{"compound": "BeCuGaSe3", "space_group": "Cm, monoclinic", "method": "PET-OMAD-S (machine-learned potential)", "remark": "without LO-TO splitting", "highest phonon wavenumber at q = 0 (without LO–TO splitting) [1/cm]": 513}